{"formula": "titanium molybdenum nitride TiMoN2", "sg": "Imm2", "case": "-2.4% biaxial strain in the (001) plane, other dimensions held", "xc": "PBE", "strain energy [meV/atom]": 32.17, "half-trace of the in-plane stress tensor (compression negative) [GPa]": -22.62}